With r2SCAN ΔSCF on r2SCAN+rVV10 geometries, we obtain for a surface Ru atom (bonded to O and 9 Ru, and to C of the adsorbate; 1.1 Å below the adsorbate-free surface's top heavy atom) beside intact adsorbed hexafluoroacetylacetone (enol) on Ru(0001) with a quarter monolayer of atomic oxygen adsorbed at hcp hollows in a (2×2) arrangement (coverage 0.99 × 10¹⁴ cm⁻²) (remark: its lab check passed, but had no case like this) a core-level Ru 3d5/2 binding energy (from the Fermi level, calibrated to one measured line) of 280.04 eV, a core-level Ru 3d5/2 binding-energy shift (relative to the substrate's own line) of 0.05 eV, an initial-state part of the Ru 3d5/2 shift (relative to the substrate's own line) of 0.00 eV and a final-state (screening) part of the Ru 3d5/2 shift (relative to the substrate's own line) of 0.05 eV.